First-principles data

| formula | space group | case | functional | remark | result |
|---|---|---|---|---|---|
| tetragonal Ru₄Ti₅MgZr₂ | No. 107 | close pair | r2SCAN | - | mean density of states in a window of roughly ±0.4 eV centred on EF 0.672 states/eV per atom; pair interaction energy E_int (negative values indicate attraction) 0.280 eV |
| ScMn4Al8 | I4/mmm | neutral Al vacancy (14-fold site), 26-atom cell | PBEsol | doubtful | mean density of states in a window of roughly ±0.4 eV centred on EF 0.783 states/eV per atom; spin polarization near EF -1.24 %; total spin magnetic moment of the cell 0.471 μB; maximum local spin moment 0.765 μB |
| tetragonal MoV₂Si | No. 131 | - | PBEsol | doubtful: the average over energy may be far from the value at the Fermi level itself, and can even change the other way | mean density of states in a window of roughly ±0.4 eV centred on EF 0.796 states/eV per atom |
| tetragonal SnLaSe | No. 129 | Sn_La×, 24-atom cell | mBEEF | - | mean density of states in a window of roughly ±0.4 eV centred on EF 0.425 states/eV per atom |
| FeCo2Ga | Fm-3m | Al substituting for Fe, 1 in 8 | r2SCAN+rVV10 | - | mean density of states in a window of roughly ±0.4 eV centred on EF 0.484 states/eV per atom; spin polarization near EF -18.63 %; total spin magnetic moment of the cell 36.78 μB; maximum local spin moment 2.965 μB |
| VCo8 | I4/mmm | - | PBEsol | doubtful | mean density of states in a window of roughly ±0.4 eV centred on EF 1.217 states/eV per atom; spin polarization near EF -48.11 %; maximum local spin moment 1.395 μB |
| hexagonal AuSrSi | No. 187 | Sn_Si, 1 in 8 | PBEsol | - | mean density of states in a window of roughly ±0.4 eV centred on EF 0.552 states/eV per atom |
| orthorhombic GaRhY | No. 62 | In_Ga, 1 in 8 | HSE06 | - | mean density of states in a window of roughly ±0.4 eV centred on EF 0.436 states/eV per atom |
| Au14AgAl | P4/mmm | neutral Al-on-Au antisite (site 3 of 5), 32-atom cell | PBEsol | - | mean density of states in a window of roughly ±0.4 eV centred on EF 0.308 states/eV per atom |
| orthorhombic LaTiO3 | Pnma | Cd substituting for La, 12.5% Cd | r2SCAN | - | mean density of states in a window of roughly ±0.4 eV centred on EF 0.403 states/eV per atom |
| MnSn2 | I4/mcm | Ta substituting for Sn, 1 in 16 | HSE06 | - | mean density of states in a window of roughly ±0.4 eV centred on EF 0.423 states/eV per atom; spin polarization near EF -13.18 %; total spin magnetic moment of the cell 30.22 μB; maximum local spin moment 4.294 μB |
| orthorhombic IrTi | No. 63 | (010) face, 8.2 Å film | PBEsol | doubtful: the cells may differ in a second way, such as a distortion that only some of them made, so their differences needn't come from the stated change | mean density of states in a window of roughly ±0.4 eV centred on EF 1.071 states/eV per atom |
| monoclinic Cu₇Pd₅ | No. 12 | Pt_Pd (next to 10 Cu and 2 Pd), 20% Pt | optPBE-vdW | - | mean density of states in a window of roughly ±0.4 eV centred on EF 0.540 states/eV per atom |
| rhombohedral Ni₄BaO₈ | No. 166 | S_Ni (site 1 of 2), 1 in 8 | LDA | - | mean density of states in a window of roughly ±0.4 eV centred on EF 0.564 states/eV per atom; spin polarization near EF 42.03 %; total spin magnetic moment of the cell 5.819 μB; maximum local spin moment 0.907 μB |
| HfW3N2 | P4mm | neutral N vacancy (next to 4 Hf and 2 W), 24-atom cell | r2SCAN | - | mean density of states in a window of roughly ±0.4 eV centred on EF 0.377 states/eV per atom |
| trigonal VSi₂ | No. 153 | Zr_V, 1 in 9 | HSE06 | - | mean density of states in a window of roughly ±0.4 eV centred on EF 0.288 states/eV per atom |
| trigonal Al₆Zn₃La₂ | No. 157 | Lu_La, 1 in 6 | PBEsol | - | mean density of states in a window of roughly ±0.4 eV centred on EF 0.295 states/eV per atom |
| tetragonal Ti₂C | No. 141 | - | r2SCAN+SOC | - | mean density of states in a window of roughly ±0.4 eV centred on EF 0.491 states/eV per atom |
| monoclinic Ag₅IrSc₆ | No. 12 | - | HSE06 | - | mean density of states in a window of roughly ±0.4 eV centred on EF 0.554 states/eV per atom |
| monoclinic Al₄GaInP₂As₄ | No. 12 | - | MS0 | - | mean density of states in a window of roughly ±0.4 eV centred on EF 0.344 states/eV per atom |
| rhombohedral ZnCa | No. 166 | Al_Zn, 1 in 14 | r2SCAN+rVV10 | - | mean density of states in a window of roughly ±0.4 eV centred on EF 0.681 states/eV per atom |
| Nb6Mo5Rh | C2/m | neutral Mo vacancy (site 3 of 3), 24-atom cell | HSEsol | - | mean density of states in a window of roughly ±0.4 eV centred on EF 0.536 states/eV per atom |
| orthorhombic PdMn₆Ni | No. 25 | - | r2SCAN | doubtful | mean density of states in a window of roughly ±0.4 eV centred on EF 0.914 states/eV per atom; spin polarization near EF -24.50 %; maximum local spin moment 3.201 μB |
| rhombohedral VTi₂WC₄ | No. 166 | neutral vanadium-on-W antisite, 32-atom cell | optB88-vdW | - | mean density of states in a window of roughly ±0.4 eV centred on EF 0.399 states/eV per atom |
| cubic ordered Hf₀.₅Zr₀.₅V₂ | No. 216 | - | r2SCAN | - | mean density of states in a window of roughly ±0.4 eV centred on EF 2.018 states/eV per atom |
| Cu2RhSe4 | P2/m | neutral N interstitial, 28-atom cell | r2SCAN+D3(BJ) | - | mean density of states in a window of roughly ±0.4 eV centred on EF 0.360 states/eV per atom |
| Ti3CrC4 | R-3m | Mo substituting for Ti (site 2 of 2), 1 in 12 | r2SCAN | doubtful | mean density of states in a window of roughly ±0.4 eV centred on EF 0.359 states/eV per atom; spin polarization near EF 46.57 %; total spin magnetic moment of the cell 7.435 μB; maximum local spin moment 1.923 μB |
| cubic Cr₃Ge | No. 223 | Cd_Cr, 1 in 24 | N12 | - | mean density of states in a window of roughly ±0.4 eV centred on EF 0.856 states/eV per atom; spin polarization near EF 0.31 %; total spin magnetic moment of the cell 0.885 μB; maximum local spin moment 0.465 μB |
| orthorhombic Ti₃SiC | No. 63 | Mn_Ti (14-fold site), 1 in 18 | r2SCAN | - | mean density of states in a window of roughly ±0.4 eV centred on EF 0.563 states/eV per atom; spin polarization near EF 0.93 %; total spin magnetic moment of the cell 2.639 μB; maximum local spin moment 2.927 μB |
| V6Ge2P | P31m | neutral Ge vacancy, 27-atom cell | MS0 | - | mean density of states in a window of roughly ±0.4 eV centred on EF 0.686 states/eV per atom |
| rhombohedral SnInNi₃Se₂ | No. 166 | Sn_Ni×, 28-atom cell | HSE06 | - | mean density of states in a window of roughly ±0.4 eV centred on EF 0.312 states/eV per atom |
| Fe7NiB4 | Amm2 | - | r2SCAN+rVV10 | - | mean density of states in a window of roughly ±0.4 eV centred on EF 0.468 states/eV per atom; spin polarization near EF -46.36 %; maximum local spin moment 2.655 μB |